Simulation summary

Q: What does OFR2 give for a neutral Y monovacancy (V_Y) in Y3Pd2In3 (space group P31m) (24-atom cell, chemical potentials of the pure elements) (remark: doubtful: it includes the strain energy of another functional's geometry)?
A: The defect formation energy is 3.1 eV.

Q: What does DFT (PBEsol) give for NiCu3 (space group P4/mmm)?
A: The mean density of states in a window of roughly ±0.4 eV centred on EF is 0.761 states/eV per atom.

Task: estimate the GFN1-xTB (tight binding) result for Ge substituting for Si (site 4 of 7) in Si6C (space group I-4m2) (8.33% Ge).
Answer: mean density of states in a window of roughly ±0.4 eV centred on EF 0.043 states/eV per atom

Task: estimate the HSE06 hybrid DFT result for Mg2Cd5ZnS8 (space group Cm).
Answer: cell parameter a 15.06 angstrom, length of lattice vector b 4.083 angstrom and unit-cell parameter c 14.17 angstrom

Q: What does HSE03 give for the (11-20) surface of Sc2Zr3Zn2 (space group R3m) (9.5 Å film) (remark: doubtful: the average over energy may be far from the value at the Fermi level itself, and can even change the other way)?
A: The mean density of states in a window of roughly ±0.2 eV centred on EF is 0.804 states/eV per atom.

Q: What does r2SCAN+rVV10 give for a substitutional Na impurity at the Li site (Na_Li) in K2LiSb (space group Cmcm) (substituted fraction x = 1/8)?
A: The calculated largest Eg near the Fermi energy is 1.086 eV and the calculated energy gap between occupied and unoccupied states is 1.086 eV.

Task: estimate the HSE06 hybrid DFT result for the (101) surface of TlAlPo2 (space group I4/mcm) (5.4 Å film).
Answer: CBM depth below vacuum 3.3 eV

Q: What does r2SCAN meta-GGA give for a Ta5NbW6(001) slab (space group Immm) (13.6 Å thick film)?
A: The mean density of states in a window of roughly ±0.2 eV centred on EF is 0.790 states/eV per atom.

Task: estimate the r2SCAN meta-GGA result for a neutral Cd-on-Hg antisite (next to 3 S and 1 Te) in Cd2Hg2S3Te (space group Pm) (32-atom cell, from the pure elements).
Answer: defect formation energy -1.1 eV

Q: What does r2SCAN meta-GGA give for Cs2CuAgO2 (space group Fmmm)?
A: The modulus of rigidity (Hill average) is 9.41 GPa, the Young's modulus (Voigt–Reuss–Hill average) is 25.16 GPa, the mixing enthalpy with respect to I4/mmm CsAgO and I4/mmm CsCuO is -7.281 meV per atom, the Poisson's ratio (Hill) is 0.338, the longitudinal acoustic velocity (polycrystalline average) is 2.762 km/s and the shear sound speed (polycrystalline) is 1.367 km/s.

Q: What does HSE12s give for a MnPt7Si2(100) slab (space group I4/mmm) (7.9 Å thick film) (remark: not the ground state)?
A: The work function is 5.0 eV.

Q: What does HSE06 hybrid DFT give for an InGaBi2(110) slab (space group I-42d) (4.6 Å thick film)?
A: The calculated energy band gap is 1.1 eV.

Task: estimate the r2SCAN meta-GGA result for a ZrMoSi(010) slab (space group Pnma) (5.2 Å thick film).
Answer: calculated energy band gap 0.0 eV

Q: What does LDA (VWN) give for Ti3Rh6Sn2Ge (space group Immm)?
A: The calculated energy band gap is 0.0 eV.

Q: What does HSE06 hybrid DFT give for a UOs2(10-10) slab (space group P63/mmc) (9.3 Å thick film) (remark: doubtful: it includes the strain energy of another functional's geometry)?
A: The specific surface energy is 2.7 J m⁻².

Task: estimate the N12-SX result for a neutral O monovacancy (V_O) in La2FeZnO6 (space group R-3) (40-atom supercell) (remark: doubtful: the run may have ended in a false, metastable or unconverged electronic or spin state).
Answer: total magnetization of the cell 8 Bohr magnetons and maximum site-projected spin moment 3.020 Bohr magnetons

Q: What does r2SCAN meta-GGA give for a GaAlB2P4(010) slab (space group Cm) (3.5 Å thick film)?
A: The mean distance to the closest neighbouring atom is 1.985 angstrom, the film thickness measured between the outermost atomic centers is 2.709 angstrom and the min. internuclear distance is 1.861 angstrom.

Task: estimate the HSE06 hybrid DFT result for a neutral As antisite on the Ga site (As_Ga) in GaAl3PAs3 (space group P3m1) (32-atom cell, chemical potentials of the pure elements) (remark: doubtful: it includes the strain energy of another functional's geometry).
Answer: defect formation energy 2.4 eV

Task: estimate the SG4 result for a ScZrIrAg(110) slab (space group F-43m) (9.3 Å thick film).
Answer: mean density of states in a window of roughly ±0.2 eV centred on EF 0.838 states/eV per atom

Task: estimate the HSE06 hybrid DFT result for a (100) film of ZrMnPt2 (ca. 8 Å thick, outermost manganese exchanged for cobalt).
Answer: net spin moment 0.8 μB/atom

Task: estimate the HSE06 hybrid DFT result for a SrIrZn2(11-20) slab (space group R-3m) (10.7 Å thick film).
Answer: work function 3.4 eV

Q: What does HSE06 hybrid DFT give for a Sn5SSe4(001) slab (space group I4/mmm) (14.8 Å thick film)?
A: The calculated direct band gap is 0.305 eV.

Task: estimate the HSEsol result for the (100) surface of InAsO4 (space group I41/amd) (10.3 Å film).
Answer: ionization energy 9.1 eV

Q: What does r2SCAN meta-GGA give for the (10-10) surface of Y2Cu6Al (space group P-3m1) (13.9 Å film) (remark: doubtful)?
A: The mean density of states in a window of roughly ±0.2 eV centred on EF is 0.563 states/eV per atom.

Q: What does DFT (PBEsol) give for Y3Zn2Ga (space group P4/mmm)?
A: The mean density of states in a window of roughly ±0.4 eV centred on EF is 0.785 states/eV per atom.

Q: What does DFT-LDA give for a substitutional Ge impurity at the Ga site (Ge_Ga) (6-fold site) in Ni6Ga8Al (space group R-3) (substituted fraction x = 1/16) (remark: doubtful: it includes the strain energy of another functional's geometry)?
A: The substitution energy is 0.5 eV.

Q: What does r2SCAN+rVV10 give for Co3Si (space group Pmmn)?
A: The mean density of states in a window of roughly ±0.2 eV centred on EF is 0.984 states/eV per atom, the near-EF spin polarization is -62.88 % and the maximum site-projected spin moment is 1.484 Bohr magnetons.

Task: estimate the vdW-DF-C09 result for Ta2VO6 (space group C2/m).
Answer: maximum site-projected spin moment 2.704 Bohr magnetons

Q: What does DFT-LDA give for a sheet of In2Te5 (space group C2/m) (3 layers)?
A: The calculated energy band gap is 0.7 eV.

Task: estimate the DFT-LDA result for the (010) surface of BaSnS3 (space group Pnma) (7.9 Å film).
Answer: calculated energy band gap 1.3 eV

Q: What does DFT (PBEsol) give for FeBi2F8 (space group C2/m) (remark: doubtful: the gap is so narrow that the bands may be crossed or inverted)?
A: The calculated energy band gap is 0.1 eV.

Measurements on undoped ZnSnO3 (R3c) find a band gap of 3.4 eV.
Task: estimate the HSE06 hybrid DFT result for Na substituting for Sn in LiNbO3-type ZnSnO3 (space group R3c) (1 in 8).
Answer: calculated largest Eg near the Fermi energy 2.098 eV, calculated energy gap between occupied and unoccupied states 0.164 eV, total magnetization of the cell 3 Bohr magnetons and maximum site-projected spin moment 0.335 Bohr magnetons